Calculated properties

Crystal & Symmetry & Case & experimental value & Functional & Remark & Formation energy [eV/atom] \\
\hline
Ta3SiGe4 & P-43m & - & - & DFT (r2SCAN) & - & 0.85 \\
Zr4AgZn & P4/mmm & - & - & DFT (r2SCAN) & - & -0.16 \\
Ir$_{4}$AgRh$_{2}$ & Amm2 & - & - & r²SCAN+SOC & doubtful: it includes the strain energy of another functional's geometry & 0.17 \\
ordered Ag$_{4}$Al$_{1.5}$Ga$_{1.5}$ & Pm & - & - & PET-MAD-S 1.6 (machine-learned potential) & - & 0.01 \\
β′-MoO$_{3}$ & - & - & MoO3 (Pnma): formation enthalpy = -174 kcal/mol (298 K) & DFT (PBEsol) & - & -1.98 \\
Ta$_{6}$W & C2/m & - & - & PET-OMAD-S (machine-learned potential) & - & -0.02 \\
Hf$_{4}$Nb$_{2}$Al$_{3}$C$_{3}$ & C2/c & - & - & PET-OMAD-S (machine-learned potential) & - & -0.70 \\
Sr$_{4}$Ca$_{4}$SiGe$_{3}$ & I4mm & - & - & SevenNet-l3i5 (machine-learned potential) & - & -0.54 \\
Fe11Co & P-6m2 & - & - & mBEEF & doubtful: a missing or small moment may come from starting with too little spin, or none & 0.49 \\
KCl$_{2}$ & C2/m & - & - & TPSS & doubtful: it includes the strain energy of another functional's geometry & -1.35 \\
ZrTi$_{6}$Sb$_{6}$ & P6/mmm & - & - & hybrid DFT (HSE06) & doubtful: it includes the strain energy of another functional's geometry & -0.68 \\
Na$_{3}$LaCl$_{6}$ & R-3 & - & - & r²SCAN+rVV10 & - & -2.37 \\
LuHCl & R-3m & ultrathin sheet, 1L nanosheet & - & vdW-DF-cx & - & -1.54 \\
BiSeI & P21/m & sheet, 1 layer & - & r²SCAN+D3(BJ) & - & -0.54 \\
TiSnS$_{3}$Se & Imm2 & - & - & mBEEF & doubtful: it includes the strain energy of another functional's geometry & -0.82 \\
AgNi$_{2}$Pd$_{2}$Sn & Imm2 & - & - & DFT (PBEsol) & - & -0.04 \\
NbW$_{4}$CN$_{4}$ & P3m1 & - & - & MACE-MPA-0 (machine-learned potential) & - & -0.32 \\
MgGaAs & C2 & - & - & WC & doubtful: it includes the strain energy of another functional's geometry & -0.33 \\
CuV2F12 & P-1 & sheet, 1 layer & - & rVV10 & - & -2.56 \\
La$_{2}$Rh$_{2}$Pd & Immm & - & - & r²SCAN+SOC & doubtful: it includes the strain energy of another functional's geometry & -0.77 \\
NiCuAl & Cmcm & - & - & PET-OMat-S (machine-learned potential) & - & -0.41 \\
Ag9In5 & P3m1 & - & - & hybrid DFT (HSE06) & - & 0.06 \\
C$_2$MoN$_4$RuTa$_4$ & Cm, No. 8 & - & - & DFT (r2SCAN) & - & -0.56 \\
Cs$_{2}$NaTiF$_{6}$ & Fm-3m & - & - & DFT-LDA & doubtful: it includes the strain energy of another functional's geometry & -3.41 \\